Simulation summary

1. trigonal Ga3Al3PSb5 (space group P3m1), neutral Al vacancy defect (Vac_Al) (site 1 of 3), supercell size: 36 atoms: r2SCAN (remark: doubtful: the moment doesn't fit the electron count, so bands are partly filled on this k-mesh) net spin moment of the cell 1.252 μB, largest spin moment on one atom 0.113 μB